hexagonal WPF (space group P-6m2) | PBE+D3(BJ) | density of states within about 0.2 eV of the Fermi energy 0.890 states/eV per atom
tetragonal titanium dihydride | DFT-LDA | density of states within about 0.2 eV of the Fermi energy 0.385 states/eV per atom | mean carrier speed at the Fermi energy 2.492 10⁵ m/s
MoNbCo6 (space group P4/mmm) | r²SCAN | density of states within about 0.2 eV of the Fermi energy 0.889 states/eV per atom
HfV2N3 (space group I4/mmm) | WC | density of states within about 0.2 eV of the Fermi energy 0.600 states/eV per atom
orthorhombic NiPtCoFe (space group Pmmm), +1.6% uniaxial strain along [001], other dimensions held | GGA-PBE | density of states within about 0.2 eV of the Fermi energy 0.673 states/eV per atom | electron spin polarization in an energy window around E_F -42.15 % | maximum spin magnetic moment on a single atom 2.907 μ_B
full-Heusler GaZrCo2 (space group Fm-3m) | r²SCAN | density of states within about 0.2 eV of the Fermi energy 0.354 states/eV per atom | mean carrier speed at the Fermi energy 4.009 10⁵ m/s | electron spin polarization in an energy window around E_F 77.97 % | G_Hill 80.97 GPa | Young's modulus (Voigt–Reuss–Hill average) 210.0 GPa | elastic stiffness coefficient c11 262.4 GPa
hexagonal titanium mononitride (space group P63/mmc), on the lattice of ZrN | GGA-PBE | density of states within about 0.2 eV of the Fermi energy 0.486 states/eV per atom
delafossite CoPtO2, -1.5% biaxial strain in the (0001) plane | optB88-vdW (remark: doubtful) | density of states within about 0.2 eV of the Fermi energy 0.200 states/eV per atom
RuPdGe (space group P4/nmm), +1.5% biaxial strain in the (001) plane | AM05 | density of states within about 0.2 eV of the Fermi energy 1.310 states/eV per atom | maximum spin magnetic moment on a single atom 0.032 μ_B
cubic HgPd2Ti (space group Fm-3m), on the lattice of TiPd2Zn | GGA-PBEsol | density of states within about 0.2 eV of the Fermi energy 0.767 states/eV per atom | mean carrier speed at the Fermi energy 3.703 10⁵ m/s
tetragonal tin carbide (space group I-4m2) | GGA-PBE (remark: doubtful) | density of states within about 0.2 eV of the Fermi energy 0.172 states/eV per atom
tetragonal tungsten diarsenide (space group I4/mmm) | GGA-PBE | density of states within about 0.2 eV of the Fermi energy 0.795 states/eV per atom | mean carrier speed at the Fermi energy 4.768 10⁵ m/s
orthorhombic TiHfSi4 (space group Amm2) | PBE+SOC | density of states within about 0.2 eV of the Fermi energy 0.237 states/eV per atom
WHfCN (space group P4/mmm) | MS2 | density of states within about 0.2 eV of the Fermi energy 0.499 states/eV per atom | mean carrier speed at the Fermi energy 6.392 10⁵ m/s
trigonal Al2Ti4CN (space group P-3m1), -1.5% biaxial strain in the (0001) plane, other dimensions held | GGA-PBEsol | density of states within about 0.2 eV of the Fermi energy 0.425 states/eV per atom | strain energy 7.186 meV atom⁻¹ | mean in-plane stress σ_∥ (positive = tensile) -6.003 GPa
gamma′-Co3Ta | GGA-PBE | density of states within about 0.2 eV of the Fermi energy 1.002 states/eV per atom | mean carrier speed at the Fermi energy 2.495 10⁵ m/s